When Y4(Te4O10)(SO4)4 (space group P-1, #2) is calculated with r2SCAN shifted to the HSE06 gap, the zero-frequency electronic refractive index is 1.77, the electronic part of the relative permittivity (εel) is 3.12, the index of refraction at 589 nm is 1.79, the long-wavelength birefringence is 0.089, the birefringence (λ = 589 nm) is 0.101 and the νd is 40.